Computed values

According to DFT-PBEsol, a vacant Co site next to an Au dopant on a Co site in fluorite-type CoSi2 (in the lowest form on its migration path) (remark: not checked against measurements) has a defect relaxation volume of 6.7 Å^3. According to scalar-relativistic r2SCAN, an isolated neutral Fe–Au atom pair (lowest electronic state found, positive if the Au end is positive) has a dipole moment at a separation of 0.8 Å of 0.98 D, a dipole moment at a separation of 0.9 Å of 1.40 D, a dipole moment at a separation of 1 Å of 1.81 D, a dipole moment at a separation of 1.1 Å of 2.37 D, a dipole moment at a separation of 1.2 Å of 2.71 D and a dipole moment at a separation of 1.3 Å of 1.05 D. According to HSE06 on r2SCAN+rVV10 geometries, a free-standing (100) film of 6 cation layers cut from antipolar orthorhombic (Pbca) ZrO2 (indexed on a 10.1 × 5.3 × 5.1 Å cell, with 1 HF taken up on each face per 27 Å² cell) (remark: not checked against measurements; sensitive to the arrangement of H; the k-mesh can miss a band edge) has a mean IE of the two faces of 9.00 eV, an electron affinity E_vac − EC (avg. of both sides) of 3.56 eV and a theoretical electronic band gap (counting any surface states) of 5.44 eV. At the HSE06 on r2SCAN geometries level, a Zn atom (bonded to 4 O; 2.46 Å from the defect) at interstitial H (charge -1; as H on metal; nearest metals Ga at 1.6 Å, Zn at 2.3 Å, Zn at 2.5 Å, In at 3.1 Å and Ga at 3.1 Å) in melt-quenched amorphous InGaZnO4 (quench rate 270 K/ps) (remark: such values missed their lab check; a learned potential made the glass; usually not the lowest form at this charge) shows a nuclear quadrupole coupling constant C_Q of ⁶⁷Zn of -27.0 MHz. According to r2SCAN+rVV10, o-HfO2 (Pca2₁, polar) with 1.56% of O sites vacant and uncompensated ((001) film at -2% biaxial strain, Hf32O63 cell, uniform polarization reversal through the tetragonal structure) has a mean anion displacement relative to the cations of 0.612 angstrom and an effective charge per anion over the polarization reversal path of -2.02 e. According to DD-RSH-CAM, a Ba dopant on an Y site in cubic Y2O3 in Ia-3 (on the 8a site with 6 O neighbours at a mean 2.28 Å) has a nearest-neighbor Ba-O distance (charge state +1) of 2.47 angstrom, an off-center distance of the Ba dopant, charge state +1 of 0.10 angstrom, a nearest-neighbor Ba-O distance (charge state 0) of 2.49 angstrom, an off-center distance of the Ba dopant, charge state 0 of 0.06 angstrom, a nearest-neighbor Ba-O distance (charge state -1) of 2.57 angstrom and an off-center distance of the Ba dopant, charge state -1 of 0.00 angstrom. According to ωB97X-D3(BJ), the abstraction GeCl4(g) + CH3(g) → GeCl3(g) + CH3Cl(g) has a doublet TS entropy relative to isolated reactants (T = 298 K, p = 1 bar) of -116.1 J/(mol K) and a zero-point energy correction to the activation enthalpy from separated reactants (doublet pathway) of 11.6 kJ/mol. According to DFT (r2SCAN), the Σ3 (111)[1-10] symmetric tilt grain boundary in rock-salt TaC has a minimum C–C separation of 2.68 angstrom, a shortest carbon-tantalum distance of 2.21 angstrom and a minimum Ta–Ta separation of 3.12 angstrom. According to scalar-relativistic ωB97M-V, an isolated neutral As–Y atom pair (lowest electronic state found, head-on collision, by centre-of-mass energy) (remark: not checked against measurements) has a distance of closest approach at 1 eV of 1.932 angstrom, a distance of closest approach at 3 eV of 1.844 angstrom, a distance of closest approach at 10 eV of 1.653 angstrom, a distance of closest approach at 30 eV of 1.407 angstrom, a distance of closest approach at 100 eV of 1.115 angstrom and a distance of closest approach at 300 eV of 0.852 angstrom. According to RPBE//rev-vdW-DF2, C2 adsorbed on Ni/Si-terminated NiSi(111) precovered with 13.0 Si per nm² (1.16 nm² cell) (remark: the same calculation in rev-vdW-DF2 missed its lab check on clean surfaces; the surface itself rearranges) has a formation energy relative to CH4(g) and H2(g) of 4.87 eV and a change in adsorption energy relative to the clean surface (positive = weaker binding) of 0.66 eV. According to PBE0-D3(BJ), gaseous [Ge(OEt)2]2 has a permanent dipole moment of 0.18 D, a highest occupied molecular orbital (HOMO) energy of -6.61 eV, a theoretical HOMO-LUMO separation of 5.66 eV, a zero point energy of 742.0 kJ/mol, a standard absolute molar entropy, 298 K of 629 J/(mol K) and a harmonic wavenumber of the strongest infrared band of 1088 cm⁻¹. According to optB88-vdW//rev-vdW-DF2, the reaction COOH* → COH* + O* on Mo(321) (remark: the same calculation in rev-vdW-DF2 missed its lab check) has an activation energy from the adsorbed reactant of 0.60 eV. According to PBEsol ΔSCF on HSE06 geometries, an O atom (bonded to 1 Si at 1.68 Å, 1 Zr at 2.06 Å and 1 Hf at 2.26 Å; 2.1 Å from the defect's centre; 0.1 Å into the amorphous SiO2 from the interface) at an O vacancy (charge -1; spin moment 1 μB; 0.3 Å into the orthorhombic Hf0.5Zr0.5O2 from the interface) in a stack of amorphous SiO2 with an orthorhombic Hf0.5Zr0.5O2(100) overlayer (remark: atoms' shifts narrowly missed their lab check; one small model of the interface; the alloy is an ordered stand-in; the mean of any spin-split line; includes this model's interface dipole) has a core-level O 1s binding-energy shift (relative to the mean line inside the orthorhombic Hf0.5Zr0.5O2 without the defect) of -0.10 eV. At the HSE06 on r2SCAN geometries level, an O atom (neighbours Ga at 1.84 Å (which has 4 O), In at 2.06 Å (4 O), In at 2.27 Å (6 O); H at 2.05 Å; 2.05 Å from the defect) at interstitial H (charge 0; as H on metal; nearest metals In at 1.9 Å, Ga at 2.3 Å, In at 2.5 Å, Ga at 2.9 Å and In at 3.1 Å) in non-crystalline In-Ga oxide of metal composition In:Ga = 1:1 (remark: a learned potential made the glass; the structure isn't a minimum in HSE06; this form is never the stable one in HSE06) shows a local s spin magnetization inside the PAW sphere of 0.005 electrons and a p component of the local spin magnetization in the PAW sphere of 0.123 electrons. At the RPBE//rev-vdW-DF2 level, the reaction Ru(tmm)(CO)3* + O* → Ru(CO)3* + CH2C(CH2)CH2O* on Ru(0001) precovered with 5.0 O per nm² (1.59 nm² cell, tmm: trimethylenemethane) (remark: the barrier may be too low, as DFT didn't follow the whole path; DFT didn't follow the whole path; the saddle is mainly another motion than the bond's breaking) shows an Ea relative to separately adsorbed reactants of 1.66 eV. At the HSE06-D3(BJ)//r2SCAN+rVV10 level, the etch step (*Si)SiF3 + F2(g) → *SiF + SiF4(g) (F2 breaking the last Si-Si back bond; once the site has reacted with 2 F2) on Si(111):F with one F per top Si (1.15 nm² cell) (remark: not checked against measurements; an adsorbed atom starts beneath the surface; other bonds change too; the product probably lies well above its usual form) shows an energy of reaction between the separated reactants and the separated products of -6.80 eV. At the r2SCAN+rVV10 level, one H2O molecule in OSG (SiCOH) with one methyl group per Si atom (modeled as Si22C22O33H66) (at one cell's bottleneck, centred 1.62 Å from the nearest atom of the undisturbed glass, closest contact H to O 1.94 Å, at the transition state) (remark: the glass is a bond-switching model) shows a 7th highest guest harmonic frequency in the frozen-host approximation of 190 cm⁻¹ and a 8th highest guest harmonic frequency in the frozen-host approximation of 130 cm⁻¹. At the r2SCAN+rVV10 level, a free-standing (110) film of 7 cation layers cut from rock salt (Fm-3m) MgO (bare) (remark: not checked against measurements) shows a mean bond length in cation plane 1 from each surface, averaged over both sides of 2.038 angstrom, a mean bond length in cation plane 2 from each surface, averaged over both sides of 2.077 angstrom, a mean bond length in cation plane 3 from each surface, averaged over both sides of 2.096 angstrom and a mean bond length in cation plane 4 from each surface, averaged over both sides of 2.091 angstrom. According to HSE06 on r2SCAN+rVV10 geometries, Lu/Ta co-doped tetragonal HfO2 (P42/nmc) with 12.5% Lu and 12.5% Ta on the cation sites (stress-free, one quasi-random Hf24Lu4Ta4O64 cell) (remark: not checked against measurements) has a theoretical electronic band gap (counting any defect levels) of 5.39 eV. According to transition-state theory on optB88-vdW//r2SCAN+rVV10, the reaction N-H* + Hf(NMe2)4 → N-Hf(NMe2)3* + HNMe2 (Hf(NMe2)4 = tetrakis(dimethylamido)hafnium) at a full inhibitor layer of acetylacetone (enol) (bound by Hacac + NH2* → C5H7O2* + NH3; 3.4 per nm²) on a-Si3N4 slab terminated by NH2 (4.3 nm⁻²) and NH (4.3 nm⁻²) (1.16 nm² cell, gas at 10 Pa) (remark: not checked against measurements; from a constrained structure, not a true saddle; its edge-sharing tetrahedra may be unusually reactive; one patch of a glass that a learned potential made; the final products' energy is unknown; the slab has a lower form; with estimated vibrations) has a log10 of the net rate per site in s⁻¹ at 150 °C, ignoring competing reactions of -63.9, a log10 of the net rate per site in s⁻¹ at 250 °C, ignoring competing reactions of -52.9 and a log10 of the net rate per site in s⁻¹ at 350 °C, ignoring competing reactions of -45.5. At the CCSD(T)//ωB97X-D3(BJ) level, gaseous SH (name: sulfanyl radical) shows an adiabatic electron affinity of 2.25 eV. According to r2SCAN+rVV10 on rescaled rev-vdW-DF2 geometries, Ru in place of one Si atom 2.1 Å below the Ru/Si-terminated CsCl-type RuSi(110) surface (remark: the same calculation in rev-vdW-DF2 missed its lab check on pure metals) has an energy to replace one silicon atom with ruthenium using the elemental solids as reservoirs of 2.78 eV and a segregation energy E_seg with respect to the same type of site at a depth of 4.2 Å (negative if this site is favoured) of -0.31 eV. At the transition-state theory on rev-vdW-DF2//r2SCAN+rVV10 level, the reaction Ru(EtCp)* + H2 → RuH* + EtCpH on AlN(0001), with NH2 on three in four of the top Al atoms and NH3 on the rest, carrying the product of N-H* + Ru(EtCp)2 → N-Ru(EtCp)* + EtCpH (1.00 nm² cell, gas at 10 Pa) (remark: not checked against measurements; a higher saddle may lie on the way; the polar slab has an unscreened field; the precursor's own reaction is doubtful; the reference surface relaxed to a lower form) shows an Arrhenius activation energy of the reaction from the adsorbed state at 250 °C of 1.39 eV, a log10 of the forward rate constant from the adsorbed state (s⁻¹) at 250 °C of -3.6, a log10 of the back-reaction rate constant in s⁻¹ at 250 °C of 10.8 and a log10(r_fwd / s⁻¹) per site at 250 °C, reverse reaction neglected of -10.9. According to r2SCAN+rVV10, charge-compensated Al-doped tetragonal Hf0.5Zr0.5O2 (P42/nmc) with Al on 18.8% of cation sites and vacancies on 4.69% of O sites (stress-free, one quasi-random Hf13Zr13Al6O61 cell) (remark: the tetragonal cell is distorted, and is tetragonal only on average) has an effective coordination number (ECN) of O of 3.0 and a d_mean(O), bond length of 2.057 angstrom.